Formula	Space group	Theory	Remark	Result
AlBGa4N6	P3m1, no. 156	PBEsol	doubtful: the cell is unstable against strain in DFT	elastic constant C44 93.68 GPa; Poisson's ratio (Hill average) 0.350; Vickers hardness (empirical estimate) 10.34 GPa; longitudinal speed of sound in a polycrystal 7.430 km/s; transverse speed of sound in a polycrystal 3.569 km/s; elastic Debye temperature 548.8 K
carbon disulphide	Pnma, no. 62	DD-RSH-CAM	-	calculated smallest direct gap 6.097 eV